Calculated properties

Within r²SCAN on r²SCAN+rVV10 geometries, a surface Ti atom (bonded to 8 Si, and to 5 C of the adsorbate; 0.5 Å above the adsorbate-free surface's top heavy atom) beside intact adsorbed CoCp2 on bare (001) surface of C54-TiSi2 (coverage 0.64 per nm²) (remark: the thin slab distorts; the surface is metastable, as it has a lower form; partly dissociated, with a bond stretched by over 18%) is found to have a ground-state partial charge on Ti from Bader analysis of 1.42 e and a Ti Bader charge (core-hole state, incl. hole charge) of 1.03 e.
Within B2GP-PLYP-D3(BJ)//ωB97X-D3(BJ), the gas-phase dissociative ionization e⁻ + MoCpMe(CO) → MoCp(CO)⁺ + CH3 + 2 e⁻ (remark: not checked against measurements; a ground state's spin is unsure) is found to have a reaction threshold energy from thermochemistry at 0 K of 8.79 eV.
Within scalar-relativistic r²SCAN, an isolated neutral N–Rh atom pair (lowest electronic state found, head-on collision, by centre-of-mass energy) (remark: not checked against measurements) is found to have a distance of closest approach at 1 eV of 1.291 Å, a distance of closest approach at 3 eV of 1.245 Å, a distance of closest approach at 10 eV of 1.141 Å, a distance of closest approach at 30 eV of 0.996 Å, a distance of closest approach at 100 eV of 0.806 Å and a distance of closest approach at 300 eV of 0.628 Å.
the gas-phase ion-pair formation e⁻ + InMe3(NHMe2) → InMe2(NHMe2)⁺ + CH3⁻ + e⁻ was studied in r²SCAN-D4//ωB97X-D3(BJ) (remark: not checked against measurements), where its reaction threshold energy from thermochemistry at 0 K equals 7.69 eV.
Within DD-PBE0, F on O's site in amorphous In2O3 (at an O site originally bonded to In at 2.12 Å, In at 2.12 Å, In at 2.18 Å, In at 2.25 Å, Fermi level at the conduction band minimum, against ½F2 and ½O2) (remark: a learned potential made the glass; not checked against measurements; one site in one model) is found to have an E^f (q = +1) of -0.92 eV.
Within r²SCAN+rVV10, Cl2 adsorbed on H-terminated Si(100)-(2×1) with one H per dimer atom (coverage 0.85 per nm², intact) (remark: at best metastable, as a reacted form is lower in r2SCAN+rVV10) is found to have a net atoms-in-molecules (Bader) charge on the adsorbate of -0.10 e and a vacuum level shift upon adsorption of 0.19 eV.
the aqueous cleavage of the Si-O bond of Si(OH)-O at a corner of the cube Si8O12, whose other corners bear H (a cluster model of SiO2) by H3PO4 (3 further explicit waters, etchant at 1 mol/L, associative path) was studied in r²SCAN-D4/SMD//B3LYP-D4 (remark: this method missed its lab check), where its Gibbs energy of activation at 25 °C taken as the largest increase from the reactants or any preceding minimum equals 73.7 kJ/mol and its common logarithm of the transition-state theory (TST) rate per bond per second in 1 molar etchant at 25 °C equals -0.1.
wurtzite Zn0.67Mg0.33O with Be on 8.33% of the cation sites (stress-free, one quasi-random Zn28Mg16Be4O48 cell) was studied in r²SCAN+rVV10 (remark: not checked against measurements), where its longitudinal acoustic velocity along c (open circuit) equals 7.06 km/s.
Within RPBE on rescaled r²SCAN geometries, C trapped at a vacancy in Ti (P63/mmc) (vacancies in equilibrium, under 1 bar each of CH4 and H2, if no compound forms) (remark: not checked against measurements; a site further from the vacancy may bind it more) is found to have a log10 of the carbon solubility (atoms per host atom) at 100 °C of -13.4 and a log10 of the carbon solubility (atoms per host atom) at 400 °C of -4.8.
Within transition-state theory on HSE06-D3(BJ)//r²SCAN+rVV10, the reaction O-H* + MoCl5 → O-MoCl4* + HCl at a full inhibitor layer of ethanol (bound by EtOH + OH* → C2H5O* + H2O; 5.9 per nm²), less one molecule per cell, on amorphous HfO2 with 6.7 OH/nm² (1.19 nm² cell, gas at 10 Pa) (remark: not checked against measurements; from a constrained structure, not a true saddle; its electronic state is in doubt; one patch of a glass that a learned potential made; the separated products may be too high; with estimated vibrations) is found to have a log10 of the site-normalized net reaction rate in s⁻¹ at 250 °C, with competing channels neglected of 2.7, a log10 of the site-normalized net reaction rate in s⁻¹ at 400 °C, with competing channels neglected of 2.0 and a log10 of the site-normalized net reaction rate in s⁻¹ at 550 °C, with competing channels neglected of 1.3.
Within r²SCAN on r²SCAN+rVV10 geometries, a C atom (bonded to 3 H and N; C-N 1.42 Å; one of 2 alike) of intact adsorbed HfCp(NMe2)3 on Ru(0001), with a quarter layer of O in hcp hollows (2×2) (coverage 0.99 per nm²) is found to have a ground-state partial charge on C from Bader analysis of 0.38 e, a C Bader charge (core-hole state, incl. hole charge) of -0.73 e and a screening electrons gained by the adsorbate with the core hole (Bader count, which overstates charge transfer) of 0.54.
L12 HfIr3 was studied in r²SCAN + Boltzmann transport (remark: this method missed its lab check), where its phonon-limited electrical resistivity at 295 K equals 10.5 μΩ·cm, its phonon-limited electrical resistivity at 373 K equals 13.5 μΩ·cm and its phonon-limited electrical resistivity at 673 K equals 24.6 μΩ·cm.